Calculated properties

Formula; Space group; Functional; Result
Ba2Pb; #12; HSE06 with spin-orbit coupling; "HSE06+SOC band gap 0.00 eV; E_inv (HSE06, negative for inverted bands) -0.78 eV; HSE06 topological band gap 0.00 eV"
BiInS2; #166; HSE06 with spin-orbit coupling; "HSE06+SOC band gap 0.28 eV; HSE06 topological band gap 0.28 eV"
mercury telluride (HgTe); #136; HSE06 with spin-orbit coupling; "HSE06+SOC band gap 0.00 eV; E_inv (HSE06, negative for inverted bands) -0.22 eV; HSE06 topological band gap 0.00 eV"
copper(I) sulfide (Cu2S); #194; HSE06 with spin-orbit coupling; "HSE06+SOC band gap 0.00 eV; E_inv (HSE06, negative for inverted bands) -0.18 eV"
TiNb2C3; P-3m1; HSE06 with spin-orbit coupling; HSE06+SOC band gap 0.00 eV
Hg2PoTe; #122; HSE06 with spin-orbit coupling; "HSE06+SOC band gap 0.00 eV; E_inv (HSE06, negative for inverted bands) -1.44 eV; HSE06 topological band gap 0.00 eV"
SnPo; #194; HSE06 with spin-orbit coupling; "HSE06+SOC band gap 0.00 eV; E_inv (HSE06, negative for inverted bands) -1.60 eV; HSE06 topological band gap 0.00 eV"
GeS; C2/m; HSE06 with spin-orbit coupling; "HSE06+SOC band gap 0.00 eV; E_inv (HSE06, negative for inverted bands) 0.26 eV"
PbBiTe2I; P21/m; HSE06 with spin-orbit coupling; "HSE06+SOC band gap 0.28 eV; E_inv (HSE06, negative for inverted bands) -0.31 eV; HSE06 topological band gap 0.28 eV"
Bi4Te; #164; HSE06 with spin-orbit coupling; HSE06+SOC band gap 0.00 eV
SrSb3; C2/m; HSE06 with spin-orbit coupling; "HSE06+SOC band gap 0.00 eV; E_inv (HSE06, negative for inverted bands) -0.62 eV; HSE06 topological band gap 0.00 eV"
SrSn2; P-3m1; HSE06 with spin-orbit coupling; "HSE06+SOC band gap 0.00 eV; E_inv (HSE06, negative for inverted bands) -1.22 eV; HSE06 topological band gap 0.00 eV"